Formula  Case  Functional  Remark  Result
N at the Σ11 (113)[1-10] symmetric tilt grain boundary in bcc Mo  one solute atom per 0.99 nm²  DFT-PBEsol  only its sign in r2SCAN was checked against measurements  Rice-Wang strengthening energy per solute atom (positive = strengthening, negative = embrittling), solute left at its as-cleaved site 0.32 eV
Ru at the coincidence interface of Mo(110) with Ti-terminated TiN(111)  one solute atom per 0.98 nm², matched at 14:13 surface cells, rotated by 0.8°, TiN strained by 0.2% and -2.7%  DFT-r2SCAN  this method missed its lab check; an idealized interface, with no sites tried inside the TiN  ΔW_sep per solute atom (Rice-Wang), solute on the TiN fracture surface, negative for embrittlement 0.27 eV; change in Griffith work of interfacial separation due to the solute, per unit area, solute on the TiN free surface after cleavage 0.04 J/m²
H at the coincidence-lattice interface of Ru(0001) on Ti(0001)  one solute atom per 1.01 nm², matched at 16:13 surface cells, rotated by 13.9°, Ti strained by 2.2% and 2.2%  DFT-r2SCAN  this method missed its lab check; an idealized interface, with no sites tried inside the Ti; the conductor would break within itself first  Rice-Wang embrittlement energy per solute atom, signed negative for embrittlers and positive for cohesion enhancers, solute ending up on the Ru fracture surface 0.12 eV; Δ(2γ_int), solute on the Ru fracture surface 0.02 J/m²
N interstitial located at the Sigma 5 (210)[001] symmetric tilt boundary in fluorite NiSi₂  one solute atom per 1.30 nm²  RPBE  not checked against measurements; the cut leaves faces that lie above the crystal's plain ones  Rice-Wang strengthening energy per solute atom (positive = strengthening, negative = embrittling), solute left at its as-cleaved site 0.03 eV
Zn_Ni at the Σ5 (310)[001] STGB of CsCl-type NiAl  one solute atom per 0.78 nm²  RPBE  not checked against measurements  Rice-Wang strengthening energy per solute atom (positive = strengthening, negative = embrittling), solute left at its as-cleaved site -1.04 eV
CoSi₂ (fluorite, C1), Σ11 (113)[11̄0] symmetric tilt GB, Ni on Si site  one solute atom per 0.94 nm²  RPBE  not checked against measurements; the fracture surfaces are metastable  Rice-Wang strengthening energy per solute atom (positive = strengthening, negative = embrittling), solute left at its as-cleaved site 0.79 eV
W at a Cu site of the [001] Σ5 (310) symmetric tilt grain boundary in θ-CuAl₂  one solute atom per 0.91 nm²  DFT-PBEsol  not checked against measurements  Rice-Wang strengthening energy per solute atom (positive = strengthening, negative = embrittling), solute left at its as-cleaved site 0.35 eV
MnP-type NiSi with B substituted on Si sites at the (110) twin boundary  one solute atom per 0.68 nm²  RPBE  not checked against measurements; the fracture surfaces are metastable  Rice-Wang change in cleavage work per impurity atom (negative when embrittling), impurity at its minimum-energy site on either cleaved surface -0.30 eV
interstitial N at the coincidence interface of Al3Sc(111) with Ta-terminated WC-type TaN(0001)  one solute atom per 0.87 nm², matched at 1:4 surface cells, rotated by 0°, TaN strained by -1.6% and -1.6%  DFT-PBEsol  the same calculation in r2SCAN missed its lab check; an idealized interface, with no sites tried inside the TaN; the conductor would break within itself first  ΔW_sep per solute atom (Rice-Wang), solute on the TaN fracture surface, negative for embrittlement -1.41 eV
manganese at the coincidence-lattice interface of copper (111) with the nitrogen-terminated (111) face of TiN  one solute atom per 0.66 nm², matched at 4:3 surface cells, rotated by 30°, TiN strained by -2.4% and -2.4%  DFT-PBEsol  the same calculation in r2SCAN missed its lab check; an idealized interface, with no sites tried inside the TiN  Rice-Wang embrittlement energy per solute atom, signed negative for embrittlers and positive for cohesion enhancers, solute ending up on the Cu fracture surface 0.85 eV
H solute atom at the [11̄0]-axis Σ11 symmetric tilt CSL boundary on the (113) plane of fcc Ir  one solute atom per 0.86 nm²  DFT-PBEsol  only its sign in r2SCAN was checked against measurements  Rice-Wang change in cleavage work per impurity atom (negative when embrittling), impurity at its minimum-energy site on either cleaved surface -1.38 eV
Ta impurity at the coincidence interface of (111)-oriented Cu and (0001)-oriented Ru  one solute atom per 0.72 nm², matched at 13:12 surface cells, rotated by 16.1°, Ru strained by -2.7% and -2.7%  DFT-PBEsol  the same calculation in r2SCAN missed its lab check; an idealized interface, with no sites tried inside the Ru; the conductor would break within itself first  Rice-Wang embrittlement energy per solute atom, signed negative for embrittlers and positive for cohesion enhancers, solute ending up on the Cu fracture surface 0.92 eV
Rh-site P at the [11̄0] symmetric tilt Σ3 (112) grain boundary in CsCl-type RhAl  one solute atom per 0.87 nm²  DFT-r2SCAN  not checked against measurements  Rice-Wang change in cleavage work per impurity atom (negative when embrittling), impurity at its minimum-energy site on either cleaved surface -2.90 eV; change in work of separation per unit area (solute at its most stable site on either fracture surface) -0.53 J/m²; energy to transfer the solute from a substitutional site in bulk RhAl to its most stable site on either fracture surface -4.24 eV
interstitial F at the coincidence interface of tetragonal MoSi2(110) with β-Si3N4(0001)  one solute atom per 0.53 nm², matched at 3:1 surface cells, rotated by 29.9°, Si3N4 strained by 3.1% and 2.8%  DFT-r2SCAN  this method missed its lab check; an idealized interface, with no sites tried inside the Si3N4; the fracture surfaces are metastable  ΔW_sep per solute atom (Rice-Wang), solute on the MoSi₂ fracture surface, negative for embrittlement -1.09 eV; change in Griffith work of interfacial separation due to the solute, per unit area, solute on the MoSi₂ free surface after cleavage -0.33 J/m²
S at the coincidence interface of Ru(0001) with Ti-terminated TiN(111)  one solute atom per 1.01 nm², matched at 16:13 surface cells, rotated by 13.9°, TiN strained by 0.3% and 0.3%  DFT-r2SCAN  this method missed its lab check; an idealized interface, with no sites tried inside the TiN; the conductor would break within itself first  ΔW_sep per solute atom (Rice-Wang), solute on the TiN fracture surface, negative for embrittlement -3.84 eV; change in Griffith work of interfacial separation due to the solute, per unit area, solute on the TiN free surface after cleavage -0.61 J/m²
Ge at the Σ3 symmetric tilt boundary with (111) boundary plane and [11̄0] tilt axis in fcc Cu  one solute atom per 0.66 nm²  DFT-PBEsol  only its sign in r2SCAN was checked against measurements  Rice-Wang change in cleavage work per impurity atom (negative when embrittling), impurity at its minimum-energy site on either cleaved surface -0.77 eV
W substituting for Ti at the (113) twin boundary in C54 TiSi2  one solute atom per 0.72 nm², with a the shortest axis and c the longest  RPBE  not checked against measurements; the fracture surfaces are metastable  Rice-Wang change in cleavage work per impurity atom (negative when embrittling), impurity at its minimum-energy site on either cleaved surface -0.10 eV
B at the coincidence interface of Ir(111) with N-terminated TiN(111)  one solute atom per 1.02 nm², matched at 16:13 surface cells, rotated by 13.9°, TiN strained by 0.8% and 0.8%  DFT-PBEsol  the same calculation in r2SCAN missed its lab check; an idealized interface, with no sites tried inside the TiN  ΔW_sep per solute atom (Rice-Wang), solute on the TiN fracture surface, negative for embrittlement -1.58 eV
interstitial B at the coincidence interface of tetragonal WSi2(110) with Si-terminated 3C-SiC(111)  one solute atom per 0.71 nm², matched at 4:9 surface cells, rotated by 0.2°, SiC strained by -1.7% and -2.5%  RPBE  the same calculation in r2SCAN missed its lab check; an idealized interface, with no sites tried inside the SiC; includes a transfer of charge that parted faces wouldn't have  ΔW_sep per solute atom (Rice-Wang), solute on the SiC fracture surface, negative for embrittlement -1.40 eV
Ir-site Co at the [11̄0] symmetric tilt Σ3 (112) grain boundary in CsCl-type IrAl  one solute atom per 0.88 nm²  RPBE  not checked against measurements  Rice-Wang change in cleavage work per impurity atom (negative when embrittling), impurity at its minimum-energy site on either cleaved surface 0.29 eV
S substituting for Si at the metastable form of the coincidence interface of C54 TiSi2(001) with N-terminated TiN(111)  one solute atom per 1.38 nm², matched at 7:19 surface cells, rotated by 4.2°, TiN strained by -3.1% and -3.6%, with a the shortest axis and c the longest  DFT-r2SCAN  this method missed its lab check; an idealized interface, with no sites tried inside the TiN; the clean interface may be only metastable; the host has moments that may be an artifact; the conductor would break within itself first; the fracture surfaces are metastable  ΔW_sep per solute atom (Rice-Wang), solute on the TiSi₂ fracture surface, negative for embrittlement -2.24 eV; change in Griffith work of interfacial separation due to the solute, per unit area, solute on the TiSi₂ free surface after cleavage -0.26 J/m²
Zr at the hcp Ru Σ7 (213̄0)[0001] symmetric tilt GB  one solute atom per 0.61 nm²  RPBE  only its sign in r2SCAN was checked against measurements; the host has moments that may be an artifact  Rice-Wang change in cleavage work per impurity atom (negative when embrittling), impurity at its minimum-energy site on either cleaved surface 0.14 eV
P substituting for Si at the coincidence interface of tetragonal MoSi2(110) with Si-terminated 3C-SiC(111)  one solute atom per 0.71 nm², matched at 4:9 surface cells, rotated by 0.1°, SiC strained by -2% and -2.3%  DFT-PBEsol  the same calculation in r2SCAN missed its lab check; an idealized interface, with no sites tried inside the SiC  ΔW_sep per solute atom (Rice-Wang), solute on the MoSi₂ fracture surface, negative for embrittlement 0.19 eV
Cl substituting for Ni at the metastable form of the coincidence interface of Si-terminated NiSi2(111) with N-terminated TiN(111)  one solute atom per 0.88 nm², matched at 7:12 surface cells, rotated by 10.9°, TiN strained by -2.8% and -2.8%  DFT-PBEsol  the same calculation in r2SCAN missed its lab check; an idealized interface, with no sites tried inside the TiN; the clean interface may be only metastable; the fracture surfaces are metastable; a lower, rearranged form isn't counted; the conductor would break within itself first  ΔW_sep per solute atom (Rice-Wang), solute on the NiSi₂ fracture surface, negative for embrittlement -0.67 eV